1. NOBr (space group P2$_1$/c): r2SCAN+rVV10 shifted to the HSE06 gap refractive index at long wavelengths 2.46, electronic permittivity 6.07, refractive index at 589 nm 3.04, birefringence at long wavelengths 0.498, birefringence at 589 nm 0.759, onset of direct absorption at 1 per μm 2.42 eV
2. Bi$_3$SnO$_7$ (space group C222$_1$): r2SCAN shifted to the HSE06 gap refractive index at long wavelengths 3.39, electronic permittivity 11.5, refractive index at 589 nm 2.18, birefringence at long wavelengths 1.458, birefringence at 589 nm 0.685, onset of direct absorption at 1 per μm 0.74 eV